Crystal & Space group & Case & Method & Remark & Result \\
\hline
CH2CCHCCH(a) → CHCCHCCH(a) + H(a) on the Ir(100) facet & - & - & r²SCAN+rVV10//rev-vdW-DF2 & not checked against measurements & reaction energy E_rxn, non-interacting separate adsorbates -0.20 eV \\
ordered Hf0.5Zr0.5O2 & Pc & Sr–Y defect pair (SrHf–YHf), polar orthorhombic phase, Hf and Zr in alternate (001) planes, charge 0, spin 1/2, about C1 symmetry, nucleus: Sr with 8 O at 2.34 to 2.86 Å, part of the defect, 2.45 Å from the atom with the most spin & DD-PBE0 on HSE06 geometries & a lower, rearranged state exists; the isotropic part lacks core polarization & strontium-87 Fermi-contact hyperfine coupling 0.56 MHz; ⁸⁷Sr anisotropic hyperfine coupling b (A∥ = a + 2b) -0.64 MHz \\
polar orthorhombic (Pca21) Hf0.5Zr0.5O2 with Sc on 3.12% of the cation sites and H on 1.56% of the anion sites & - & relaxed lattice parameters and positions (zero stress), one Zr16Hf15ScO63H SQS, no configurational averaging & PBEsol & not checked against measurements & bulk modulus (Voigt–Reuss–Hill average) 212 GPa; Hill average of the shear modulus, μH 106 GPa \\
a-GaZnO (Ga:Zn = 1:1) & - & O atom (of a hydroxyl; neighbours Ga at 1.88 Å (which has 4 O), Zn at 1.94 Å (4 O); H at 0.981 Å; 0.98 Å from the defect) at interstitial H (charge +1; as a hydroxyl; nearest metals Zn at 2.3 Å, Zn at 2.3 Å, Ga at 2.4 Å, Zn at 2.5 Å and Ga at 3.0 Å) & LAK on r²SCAN geometries & such values missed their lab check; a learned potential made the glass & ¹⁷O QCC (C_Q) 6.22 MHz; ηQ 0.86 \\
Ru(0001) covered by a quarter monolayer of hcp-hollow O in a (2×2) structure & - & band of the Ru-C stretch of CH3 bonded to Ru (one mode per cell) at the reacting site after the step InMe3 → InMe2* + Me*, in-plane cell area of 1.0 nm² & r²SCAN+rVV10 & such values missed their lab check in r2SCAN+rVV10; the product may have lower forms & harmonic frequency ω 461 1/cm; harmonic band position after H → D exchange 425 1/cm \\
hexagonal NbSi2 & P6222 & dissolved Ti, Δμi ≤ 0 and vacancy E_f ≥ 0 as the only bounds on the rich limits, no limits from other compounds & RPBE on r²SCAN geometries & the same calculation in r2SCAN missed its lab check; this route is in doubt & equilibrium Ea for Nb-vacancy-assisted diffusion from the ground-state site, Nb-rich 8.06 eV; Q (V_Nb mechanism, equilibrium, Si-rich, from the most stable site) 6.48 eV \\
wurtzite GaN & - & As–P defect pair (AsN–PN), charge +1, spin 1/2, about C1 symmetry, nucleus: P with 4 Ga at 2.23 to 2.28 Å, part of the defect, 3.0 Å from the atom with the most spin & r²SCAN on HSE06 geometries & the isotropic part lacks core polarization & A_iso(³¹P) 208 MHz; b(³¹P) (A∥ = a + 2b) 100 MHz \\
hydroxylated m-HfO2(-111) with 2.3 terminal and 2.3 bridging OH groups per nm² & - & reaction O-H* + Cu(hfac)2 → O-Cu(hfac)* + Hhfac (first ligand exchange), A = 1.31 nm² per surface cell & ωB97M-V//r²SCAN+rVV10 & not checked against measurements & energy of the separated products relative to the separated reactants -0.39 eV; energy of reaction from isolated reactants to isolated products, at the best site identified -0.49 eV; ΔE_rxn from the separated reactants to the adsorbed products, prior to desorption -1.71 eV; desorption energy of the gaseous product 1.32 eV \\
bare tetragonal SrTiO3(001), TiO2-ended & - & ordered monolayer of the sulfonic acid C6H6O3S (R-SO3H → RSO3* + H*, R = phenyl, H* on a surface anion), surface density 4.95 molecules per nm², 3 in each cell & rev-vdW-DF2 & - & average number of bonds formed with the substrate 1.33 per molecule; mean bond length between adsorbate O and surface Ti 2.04 Å \\
amorphous In-Ga-Zn oxide (In:Ga:Zn = 1:3:2) & - & Ga atom (bonded to 4 O; 2.87 Å from the defect) at an O vacancy holding one H (charge -1; as H on metal; the missing O was bonded to 2 Ga and 1 Zn; nearest metals Ga at 1.6 Å, Zn at 1.7 Å, Ga at 1.9 Å, Ga at 2.9 Å and Zn at 3.4 Å) & LAK on r²SCAN geometries & such values missed their lab check; a learned potential made the glass; it may ionize in a larger cell; metals trap two of the electrons, and in HSE06 such forms are almost never as stable as charge +1 & NQCC C_Q for Ga-71 22.3 MHz \\
(0001) surface of α-Al2O3, hydroxylated with 15.3 bridging OH per nm² & - & reaction O-Al(OMe)2* + H2O → O-Al(OH)(OMe)* + MeOH (co-reactant's ligand exchange; following O-H* + Al(OMe)3 → O-Al(OMe)2* + MeOH; the grafted Al is bonded to one O and two OH of the surface), in-plane supercell area of 1.37 nm² & HSE06-D3(BJ)//r²SCAN+rVV10 & - & E_LUMO − E_vac of the slab after reaction, with any gaseous byproduct removed -0.86 eV \\
a-GaF3 & - & reaction Ga* + 3 F* + Zn(C2H5)2(g) → Ga vacancy + GaF2(C2H5)(g) + ZnF(C2H5)(g) at a top Ga atom (originally bonded to 5 F), surface area of 1.39 nm² per cell & ωB97M-V//r²SCAN+rVV10 & r2SCAN+rVV10 missed its lab check on which materials etch; one site of one small amorphous model & overall ΔE per removed atom 2.25 eV \\